SrCa [P4/mmm], (110) surface, 17.3 Å film by PBEsol => vacuum work function 1.2 eV
AlSe [C2/m], sheet, 1 layer by PBE0@PBE => electron affinity χ 2.9 eV
KNiS2 [C2/c], (001) surface, 10.2 Å film by PBE => E_surf 0.4 J/m2
ordered Cd0.25Zn0.75O [Amm2] by RPBE+D3 => electron band mass 0.13 m0
MnW [Cmm2], (010)-oriented surface, 4.2 Å thick film by r2SCAN => DOS within ~0.2 eV of E_F 0.995 states/eV per atom, spin polarization near the Fermi level -0.78 %, largest on-site spin moment 3.285 μ_B
Mg2S3Sn [Immm], neutral vacancy on the sulfur sublattice (site 1 of 2), 30 atoms per supercell by r2SCAN => mean outward relaxation of the nearest neighbours around the defect 0.034 Å, largest host-atom relaxation distance 0.404 Å
CCr3N3Ta [P3m1], silicon incorporated on the carbon sublattice, 1 out of 4 by PBEsol => cell length a 2.784 Å, unit-cell parameter c 10.75 Å, average distance from the impurity site to the 6 nearest atoms 2.309 Å, relative change in volume per atom 3.307 %
Sr2RuFeO6 [Fm-3m], Co substituting for Fe, 1 in 4 by PBE (remark: not the ground state; doubtful) => cell length a 7.893 Å, average distance from the impurity site to the 6 nearest atoms 2.005 Å, relative change in volume per atom 0.369 %
GeMg4N8Si3 [P1] by PBEsol => orientationally averaged effective hole mass (harmonic average) 1.538 m0
Ta2O5 (tantalum pentoxide) [Pmmn], (010)-oriented surface, 13.0 Å thick film by LDA (remark: doubtful: it includes the strain energy of another functional's geometry) => E_surf 1.0 J/m2
löllingite-type ruthenium diarsenide, (010)-oriented surface, 9.3 Å thick film by PBEsol (remark: doubtful: the k-mesh, or the interpolation on it, may be too coarse) => vacuum work function 5.0 eV
WMnCo2P2 [Pmn21], (100) surface, 7.1 Å film by PBEsol => DOS within ~0.2 eV of E_F 0.904 states/eV per atom, spin polarization near the Fermi level -5.22 %, largest on-site spin moment 2.850 μ_B